Calculated properties

Crystal	Space group	Functional	Remark	Result
Ba₂MnV₂O₈(OH)	#11	Boltzmann equation in the hybrid HSE06	without scattering by spins	ratio of maximum to minimum directional lattice thermal conductivity at room temperature from the Boltzmann transport equation with HSE06 1.38; LTC in the most thermally resistive direction at room temperature from the phonon Boltzmann equation at the HSE06 level 1.00 W/mK; average lattice thermal conductivity at room temperature from the Boltzmann transport equation (HSE06) 1.20 W/mK; directionally averaged HSE06 κL at room temperature with 50 nm grains 1 W/mK
ordered Mg₀.₅Cd₀.₅SiAs₂	#82	Boltzmann equation in the hybrid HSE06	-	ratio of maximum to minimum directional lattice thermal conductivity at room temperature from the Boltzmann transport equation with HSE06 1.12; LTC in the most thermally resistive direction at room temperature from the phonon Boltzmann equation at the HSE06 level 9.68 W/mK; mean relative phonon linewidth at room temperature (HSE06) 0.7 %; average lattice thermal conductivity at room temperature from the Boltzmann transport equation (HSE06) 10.48 W/mK
SrGaP	#62	Boltzmann equation in the hybrid HSE06	without scattering by electrons; metallic, and in good metals electrons carry most of the heat; the lattice part leaves out scattering by electrons, so may be too high	ratio of maximum to minimum directional lattice thermal conductivity at room temperature from the Boltzmann transport equation with HSE06 1.64; LTC in the most thermally resistive direction at room temperature from the phonon Boltzmann equation at the HSE06 level 3.23 W/mK; average lattice thermal conductivity at room temperature from the Boltzmann transport equation (HSE06) 3.93 W/mK; directionally averaged HSE06 κL at room temperature with 20 nm grains 1.68 W/mK
Mn₂O(BO₃)	#14	Boltzmann equation in the hybrid HSE06	without scattering by spins	ratio of maximum to minimum directional lattice thermal conductivity at room temperature from the Boltzmann transport equation with HSE06 1.19; LTC in the most thermally resistive direction at room temperature from the phonon Boltzmann equation at the HSE06 level 3.44 W/mK; Tr(κph)/3 at room temperature at the HSE06 level 3.79 W/mK
Cr3(P2O7)2	P-1	Boltzmann equation in the hybrid HSE06	without scattering by spins	ratio of maximum to minimum directional lattice thermal conductivity at room temperature from the Boltzmann transport equation with HSE06 1.77; LTC in the most thermally resistive direction at room temperature from the phonon Boltzmann equation at the HSE06 level 4.95 W/mK; Tr(κph)/3 at room temperature at the HSE06 level 7.08 W/mK
MgCoO₂	#11	Boltzmann equation in the hybrid HSE06	without scattering by spins	ratio of maximum to minimum directional lattice thermal conductivity at room temperature from the Boltzmann transport equation with HSE06 1.53; LTC in the most thermally resistive direction at room temperature from the phonon Boltzmann equation at the HSE06 level 12.16 W/mK; Tr(κph)/3 at room temperature at the HSE06 level 15.23 W/mK
molybdenum sesquioxide	#167	Boltzmann equation in the hybrid HSE06	without scattering by electrons	ratio of maximum to minimum directional lattice thermal conductivity at room temperature from the Boltzmann transport equation with HSE06 1.39; LTC in the most thermally resistive direction at room temperature from the phonon Boltzmann equation at the HSE06 level 42.75 W/mK; Tr(κph)/3 at room temperature at the HSE06 level 48.27 W/mK
ilmenite-type manganese(II) titanate	-	Boltzmann equation in the hybrid HSE06	without scattering by spins	ratio of maximum to minimum directional lattice thermal conductivity at room temperature from the Boltzmann transport equation with HSE06 1.18; LTC in the most thermally resistive direction at room temperature from the phonon Boltzmann equation at the HSE06 level 6.32 W/mK; Tr(κph)/3 at room temperature at the HSE06 level 7.06 W/mK
LiSm₂OsO₆	#14	Boltzmann equation in the hybrid HSE06	without scattering by spins	ratio of maximum to minimum directional lattice thermal conductivity at room temperature from the Boltzmann transport equation with HSE06 1.11; smallest principal value of the lattice thermal conductivity tensor at room temperature (HSE06) 3.03 W/mK; average lattice thermal conductivity at room temperature from the Boltzmann transport equation (HSE06) 3.15 W/mK
AgSnF₆	#2	Boltzmann equation in the hybrid HSE06	without scattering by spins	ratio of maximum to minimum directional lattice thermal conductivity at room temperature from the Boltzmann transport equation with HSE06 2.47; LTC in the most thermally resistive direction at room temperature from the phonon Boltzmann equation at the HSE06 level 0.96 W/mK; Tr(κph)/3 at room temperature at the HSE06 level 1.73 W/mK
Y₄CuS₃	#65	Boltzmann equation in the hybrid HSE06	without scattering by electrons; metallic, and in good metals electrons carry most of the heat; the lattice part leaves out scattering by electrons, so may be too high	ratio of maximum to minimum directional lattice thermal conductivity at room temperature from the Boltzmann transport equation with HSE06 1.05; LTC in the most thermally resistive direction at room temperature from the phonon Boltzmann equation at the HSE06 level 13.06 W/mK; Tr(κph)/3 at room temperature at the HSE06 level 13.28 W/mK
BaSr₂Y₂Cu₂PtO₁₀	#8	Boltzmann equation in the hybrid HSE06	without scattering by spins	ratio of maximum to minimum directional lattice thermal conductivity at room temperature from the Boltzmann transport equation with HSE06 1.58; LTC in the most thermally resistive direction at room temperature from the phonon Boltzmann equation at the HSE06 level 1.53 W/mK; Tr(κph)/3 at room temperature at the HSE06 level 2.09 W/mK
Tm₂PtN₂	#139	Boltzmann equation in the hybrid HSE06	without scattering by electrons; metallic, and in good metals electrons carry most of the heat; the lattice part leaves out scattering by electrons, so may be too high	ratio of maximum to minimum directional lattice thermal conductivity at room temperature from the Boltzmann transport equation with HSE06 1.13; LTC in the most thermally resistive direction at room temperature from the phonon Boltzmann equation at the HSE06 level 12.69 W/mK; Tr(κph)/3 at room temperature at the HSE06 level 13.8 W/mK
MoO(PO₄)	#9	Boltzmann equation in the hybrid HSE06	without scattering by spins	ratio of maximum to minimum directional lattice thermal conductivity at room temperature from the Boltzmann transport equation with HSE06 2.46; LTC in the most thermally resistive direction at room temperature from the phonon Boltzmann equation at the HSE06 level 2.98 W/mK; average lattice thermal conductivity at room temperature from the Boltzmann transport equation (HSE06) 4.45 W/mK
Ni₂Mn₃O₈	#12	Boltzmann equation in the hybrid HSE06	without scattering by spins	ratio of maximum to minimum directional lattice thermal conductivity at room temperature from the Boltzmann transport equation with HSE06 1.95; LTC in the most thermally resistive direction at room temperature from the phonon Boltzmann equation at the HSE06 level 16.15 W/mK; Tr(κph)/3 at room temperature at the HSE06 level 25.7 W/mK
BaZrTe₃	#62	Boltzmann equation in the hybrid HSE06	k-mesh untested	ratio of maximum to minimum directional lattice thermal conductivity at room temperature from the Boltzmann transport equation with HSE06 2.92; LTC in the most thermally resistive direction at room temperature from the phonon Boltzmann equation at the HSE06 level 0.68 W/mK; average lattice thermal conductivity at room temperature from the Boltzmann transport equation (HSE06) 1.17 W/mK; directionally averaged HSE06 κL at room temperature with 20 nm grains 0.726 W/mK
HgCrTeO₆	#15	Boltzmann equation in the hybrid HSE06	without scattering by spins	ratio of maximum to minimum directional lattice thermal conductivity at room temperature from the Boltzmann transport equation with HSE06 2.78; LTC in the most thermally resistive direction at room temperature from the phonon Boltzmann equation at the HSE06 level 2.67 W/mK; Tr(κph)/3 at room temperature at the HSE06 level 5.36 W/mK
Co₄ZnGa₁₁	#10	Boltzmann equation in the hybrid HSE06	without scattering by electrons; metallic, and in good metals electrons carry most of the heat; the lattice part leaves out scattering by electrons, so may be too high	ratio of maximum to minimum directional lattice thermal conductivity at room temperature from the Boltzmann transport equation with HSE06 1.39; smallest principal value of the lattice thermal conductivity tensor at room temperature (HSE06) 2.27 W/mK; average lattice thermal conductivity at room temperature from the Boltzmann transport equation (HSE06) 2.82 W/mK